When Hf2Fe3Sn in P63/mmc is calculated with PBEsol+DMFT, the largest long-lived d-shell local moment in the paramagnetic state is 1.048 Bohr magnetons, the max. instantaneous d moment is 2.010 Bohr magnetons and the m*/m_band is 2.686.

We ran r2SCAN+rVV10 on Va_O× (2-fold site) in MnCu2O5 in C2/m (32-atom supercell, referenced to the pure elements) (remark: doubtful: it includes the strain energy of another functional's geometry) and found that its E_f is 2.00 eV.

When a neutral Mg vacancy in Mg3Pd2Ag3 in P-62m (24-atom cell, from the pure elements) is calculated with MACE-MPA-0 (machine-learned potential), the E_f is 1.91 eV.

When the (10-10) In5Sn surface in R32 (9.9-Å-thick slab) is calculated with DFT (r2SCAN) (remark: doubtful), the density of electronic states g(E) within roughly 0.2 eV on either side of the Fermi level is 0.372 states/eV per atom.

We ran optPBE-vdW on the (11-20) TaVN surface in P3m1 (6.0-Å-thick slab) and found that its density of electronic states g(E) within roughly 0.2 eV on either side of the Fermi level is 0.907 states/eV per atom.

When the (1 1 0) chalcopyrite silver indium diselenide surface in I-42d (6.4-Å-thick slab) is calculated with DFT-PBEsol, the surface energy per unit area is 0.33 J m⁻².

We ran DFT (r2SCAN) on Si_Al in NbNiAl2 in P4/mmm (1 out of 16) and found that its lattice parameter a is 2.855 angstrom, its unit-cell edge length c is 6.899 angstrom, its mean dopant-site bond length (CN = 4) is 2.388 angstrom and its ΔV/V (per-atom volumes) is -0.576 %.

We ran DFT (r2SCAN) on Va_Rb× in RbNaZnS2 in C2/c (supercell size: 30 atoms) and found that its mean radial displacement of the defect's first coordination shell (positive outward) is 0.003 angstrom and its max. displacement of host atoms is 0.450 angstrom.

We ran r2SCAN+rVV10 on the (1 1 0) V3Ru2 surface in P4/mmm (4.2-Å-thick slab) and found that its density of electronic states g(E) within roughly 0.2 eV on either side of the Fermi level is 1.189 states/eV per atom.

We ran GW (G0W0@r2SCAN) on Sb_Se (3-fold site) in Cs2BaCd2Se4 in C2/m (1 out of 12) and found that its calculated widest band gap in the vicinity of the Fermi level is 1.282 eV and its calculated energy of the lowest unoccupied state relative to the highest occupied state is 1.191 eV.

When Cu_Pt in La2PtAuZn4 in Amm2 (1 out of 4) is calculated with hybrid DFT (HSE06), the density of electronic states g(E) within roughly 0.4 eV on either side of the Fermi level is 0.434 states/eV per atom.

We ran rMS-RPBEl on B_C (site 6 of 6) in HfNb7Al2C6 in P3m1 (16.7% B doping) and found that its density of electronic states g(E) within roughly 0.4 eV on either side of the Fermi level is 0.245 states/eV per atom.